Simulation summary

When perovskite CaTiO$_3$ with 6 Ti replaced by Hf in a supercell of 8 formula units (one quasi-random cell, stress-free, space group P1) is calculated with r2SCAN+rVV10 (remark: not checked against measurements), the O contribution to the valence band maximum is 0.94, the Hf contribution to the valence band maximum is 0.05, the proportion of the conduction band edge derived from titanium states is 0.78, the proportion of the conduction band edge derived from oxygen states is 0.11 and the proportion of the conduction band edge derived from hafnium states is 0.09. When fluorine loss from adsorbed SiH$_3$F (SiH$_3$F* → SiH$_3$* + F*) on the Mo/Si-terminated (110) slab of tetragonal MoSi$_2$ is calculated with RPBE//rev-vdW-DF2 (remark: it probably has a faster way to split), the activation energy from the adsorbed reactant is 0.70 eV and the transition-state energy relative to the gas-phase reactant is 0.02 eV. When an O atom (bonded to 1 In, 2 Ga and 1 Zn; 3.85 Å from the defect) at interstitial H (charge +1; as a hydroxyl; nearest metals Zn at 2.5 Å, Zn at 2.6 Å, Ga at 2.7 Å, In at 2.7 Å and In at 2.9 Å) in amorphous oxide with a metal composition of In:Ga:Zn = 2:2:1 is calculated with HSE06 on r2SCAN geometries (remark: such values missed their lab check; a learned potential made the glass), the ¹⁷O quadrupole coupling constant (C_Q) is 1.29 MHz. When the fourth transition state in the aqueous cleavage of the Si-O bond of SiF3-OSi(OH)3 (a cluster model of SiO2) by water (helped by H3PO4) (3 further explicit waters, etchant at 1 mol/L, associative path; at this point: Si-O breaks) is calculated with B3LYP-D4/C-PCM, the internuclear distance of the scissile Si–O bond to the leaving group is 2.873 Å and the imag. freq. (abs. value) is 46 cm⁻¹.